At the PBE level, a (010)-oriented surface of Ti$_5$Nb [Cm, No. 8] (slab thickness = 7.1 Å) shows a γ$_{surf}$ of 1.94 J/m^2.

According to WC, a (10-10)-oriented surface of AlGa$_2$N$_3$ [P-3m1, No. 164] (slab thickness = 7.7 Å) (remark: doubtful: it includes the strain energy of another functional's geometry) has a γ$_{surf}$ of 2.96 J/m^2.

According to MACE-MPA-0 (machine-learned potential), the (111) surface of Co3Cu [Pm-3m] (6.1 Å film) has a γ$_{surf}$ of 1.86 J/m^2.

At the r2SCAN level, a (100)-oriented surface of Ta$_2$AsP [Imm2, No. 44] (slab thickness = 10.1 Å) shows a γ$_{surf}$ of 2.53 J/m^2.